orthorhombic LaYCu<sub>2</sub>Ga<sub>6</sub> intermetallic (Amm2) was studied in PBEsol, where its elastic Debye temperature equals 330.0 K. Within PBEsol, Mg4SnS4Te (R3m) is found to have an elastic Debye temperature of 385.3 K. Within PBEsol, rhombohedral BaMgBiBr (barium magnesium bismuth bromide) (R-3m) is found to have an elastic Debye temperature of 173.8 K. Within PBEsol, cubic YScAuAg intermetallic (F-43m) is found to have an elastic Debye temperature of 205.3 K. rhombohedral InAlPAs (R3m) was studied in r²SCAN, where its elastic Debye temperature equals 347.0 K. Within PBEsol, hexagonal KCaSb (potassium calcium antimonide) (P6<sub>3</sub>/mmc) is found to have an elastic Debye temperature of 249.7 K. triclinic AgBi<sub>3</sub>Se<sub>6</sub> (silver bismuth selenide) (P-1) was studied in PBEsol, where its elastic Debye temperature equals 143.9 K. TaNb3Ni2 (Fmm2) was studied in PBEsol, where its elastic Debye temperature equals 351.0 K. rhombohedral Rb<sub>2</sub>K<sub>2</sub>BeAs<sub>2</sub> (rubidium potassium beryllium arsenide) (R-3m) was studied in PBEsol, where its elastic Debye temperature equals 156.7 K. Within PBEsol, monoclinic Cs<sub>2</sub>ThPbS<sub>4</sub> (cesium thorium lead sulfide) (P2/m) is found to have an elastic Debye temperature of 204.1 K. Within HSE06, Ba2Au2Sn (Immm) is found to have an elastic Debye temperature of 150.6 K. orthorhombic Ba<sub>2</sub>CuS<sub>3</sub> (barium copper sulfide) (Immm) was studied in PBEsol, where its elastic Debye temperature equals 271.6 K. tetragonal Rh<sub>2</sub>ZnGe (rhodium zinc germanide) (P4/mmm) was studied in HSE06, where its elastic Debye temperature equals 309.8 K. orthorhombic SnPb<sub>3</sub>SSe<sub>3</sub> (Pmm2) was studied in PBEsol, where its elastic Debye temperature equals 203.1 K. Rb2KTeH (P4/mmm) was studied in SG4, where its elastic Debye temperature equals 183.2 K. Within PBEsol, tetragonal AuPd<sub>2</sub>Sn intermetallic (P4/mmm) is found to have an elastic Debye temperature of 221.9 K. orthorhombic V<sub>2</sub>CN (Amm2) was studied in HSE06, where its elastic Debye temperature equals 814.1 K. orthorhombic BaSrZn<sub>4</sub> intermetallic (Immm) was studied in PBEsol, where its elastic Debye temperature equals 180.3 K. Within PBEsol, tetragonal Rh<sub>2</sub>PtAl intermetallic (P4/mmm) is found to have an elastic Debye temperature of 397.4 K. InAl2PAs2 (Cm) was studied in PET-OMat-S (machine-learned potential), where its elastic Debye temperature equals 342.7 K. hexagonal AgCuCo<sub>2</sub>O<sub>4</sub> (silver copper cobalt oxide) (P-6m2) was studied in PBEsol, where its elastic Debye temperature equals 455.8 K. rhombohedral HgMg<sub>2</sub>S<sub>2</sub>Se (R3m) was studied in PBEsol, where its elastic Debye temperature equals 215.6 K. tetragonal CaPt<sub>2</sub>Sn intermetallic (P4/mmm) was studied in HSE06, where its elastic Debye temperature equals 180.4 K. Within optPBE-vdW, monoclinic Cu<sub>2</sub>B<sub>2</sub>STe<sub>3</sub> (C2) is found to have an elastic Debye temperature of 318.5 K.